Computed values

RuIrSi2 [Cm] / DFT-r2SCAN / elastic stiffness constant C44 84.2 GPa / elastic stiffness constant C55 155 GPa / elastic stiffness constant C66 102 GPa / elastic stiffness constant C15 -53.6 GPa / elastic stiffness constant C25 -1.8 GPa / elastic stiffness constant C35 0.1 GPa
RbPbPdF6 [Imma] / DFT-r2SCAN / formation enthalpy -2.2 eV atom⁻¹